KH<sub>7</sub>C<sub>3</sub>O<sub>3</sub> (space group C2/m, monoclinic) by hybrid DFT (HSE06) => computed band gap 5.5 eV
LaAcInN<sub>3</sub> (space group P2<sub>1</sub>/m, monoclinic) by hybrid DFT (HSE06) => computed band gap 1.8 eV
SrPuO<sub>2</sub>I (space group P2<sub>1</sub>/m, monoclinic) by hybrid DFT (HSE06) => computed band gap 2.9 eV
AlHf<sub>3</sub>N<sub>2</sub> (space group P6<sub>3</sub>/mmc, hexagonal) by hybrid DFT (HSE06) => computed band gap 0.0 eV
BeMnSe<sub>2</sub> (space group I-42d, tetragonal) by hybrid DFT (HSE06) => computed band gap 3.5 eV
Ti4AsSe5 (space group C2/m) by hybrid DFT (HSE06) => computed band gap 0.0 eV
Sr2TmTaO6 (space group P21/c) by hybrid DFT (HSE06) (remark: 4f levels left out) => computed band gap 5.5 eV
TcSe3O4 (space group Pm) by hybrid DFT (HSE06) => computed band gap 0.5 eV
TaVMo<sub>3</sub> (space group Cmcm, orthorhombic) by DFT (r2SCAN) => computed band gap 0.0 eV
Sr<sub>2</sub>AgNpO<sub>6</sub> (space group C2/m, monoclinic) by DFT (r2SCAN) => computed band gap 0.4 eV
La<sub>2</sub>MnZnAs<sub>2</sub>O<sub>2</sub> (space group P-4m2, tetragonal) by hybrid DFT (HSE06) => computed band gap 1.9 eV
Ca<sub>2</sub>PdInO<sub>6</sub> (space group P2<sub>1</sub>/c, monoclinic) by hybrid DFT (HSE06) => computed band gap 0.0 eV